crystal  case  functional  remark  result
SiMe3(OH) adsorbed on bare monoclinic ZrO2(-111)  coverage 0.75 per nm², intact  r2SCAN+rVV10  at best metastable, as a reacted form is lower in r2SCAN+rVV10  shortest bond from adsorbate O to surface Zr 2.23 Å; shortest hydrogen bond (O-H···O, from the adsorbate's H to the acceptor) 1.43 Å; largest change in O-H bond length on adsorption 0.112 Å; largest change in Si-O bond length on adsorption 0.019 Å; largest change in Si-C bond length on adsorption 0.013 Å
MoO₂Cl₂ adsorbed at the bare (100) facet of ZrN  coverage 0.73 per nm², intact  rev-vdW-DF2  -  shortest bond from adsorbate O to surface Zr 2.06 Å